Calculated properties

DFT (LDA) gives Y₆Cr₂InN₃ (No. 12) (remark: not the ground state; doubtful: it includes the strain energy of another functional's geometry) an enthalpy of mixing ΔH_mix from the R3̄m end members Y₂InN and Y₂CrN of -4.867 meV atom⁻¹.